Computed values

We ran PET-MAD-S 1.6 (machine-learned potential) on o-MAX AlMo$_2$TiC$_2$ and found that its B$_0$ is 185 GPa.

When Al$_2$B$_4$As$_3$Sb$_3$ in P3m1, no. 156 is calculated with PET-MAD-S 1.6 (machine-learned potential), the B$_0$ is 90 GPa.

We ran PET-OMAD-S (machine-learned potential) on AlPt$_2$Hf$_2$Sb in I$\bar{4}$2d, no. 122 and found that its B$_0$ is 145 GPa.

When Co$_4$RhIr$_5$ in Amm2, no. 38 is calculated with PET-OMat-S (machine-learned potential), the B$_0$ is 236 GPa.

When GaAuLaCa in F$\bar{4}$3m, no. 216 is calculated with HSEsol, the B$_0$ is 60 GPa.

We ran PBEsol on IrRbSe$_2$ in R$\bar{3}$m, no. 166 and found that its B$_0$ is 63 GPa.

When Al$_2$RhMo$_5$ in P$\bar{4}$m2, no. 115 is calculated with PBEsol, the B$_0$ is 235 GPa.

We ran PET-MAD-S 1.6 (machine-learned potential) on Mg$_5$S$_3$SeTe in Imm2, no. 44 and found that its B$_0$ is 51 GPa.